Task: estimate the r2SCAN+SOC result for ScZr9In2 (space group P4/mmm).
Answer: DOS near E$_{F}$ (about ±0.4 eV) 1.043 states/eV per atom

Q: What does SevenNet-0 (machine-learned potential) give for Ca3Zn11 (space group Immm)?
A: The E$_{f}$ is -0.26 eV/atom.

Q: What does r2SCAN+D4 give for the (11-20) surface of BaTlAs (space group P3m1) (9.2 Å film)?
A: The calculated lowest direct bandgap is 0.990 eV.

Task: estimate the DFT-LDA result for a Cs$_{3}$BP$_{2}$(1 1 0) slab (space group C2/c) (slab thickness = 13.2 Å) (remark: doubtful: it includes the strain energy of another functional's geometry).
Answer: E$_{surf}$ 0.28 J/m^2

Q: What does r²SCAN give for a neutral In-on-P antisite defect (InP) (site 1 of 3) in In$_{4}$Al$_{2}$P$_{3}$As$_{3}$ (space group P3m1) (48-atom host supercell)?
A: The calculated ε(lowest unoccupied) − ε(highest occupied) is 0.000 eV.

Task: estimate the PET-OMat-S (machine-learned potential) result for a neutral Au-on-Ga antisite defect (AuGa) (site 2 of 3) in La$_{2}$IrAu$_{3}$Ga$_{4}$ (space group P$\bar{4}$m2) (30-atom supercell, elemental reference states).
Answer: defect formation enthalpy ΔH$_{f}$ 0.34 eV

Q: What does WC give for Hf$_{3}$In$_{4}$ (space group P4/mbm)?
A: The DOS near E$_{F}$ (about ±0.4 eV) is 0.670 states/eV per atom.

Q: What does GGA-PBEsol give for Pb$_{3}$Hg$_{3}$SeTe$_{2}$S$_{3}$ (space group Cm)?
A: The ΔE$_{mix}$ vs. Cm Pb$_{3}$Hg$_{3}$SeTe$_{5}$ and Cm Pb$_{3}$Hg$_{3}$SeS$_{5}$ is 32.12 meV atom⁻¹.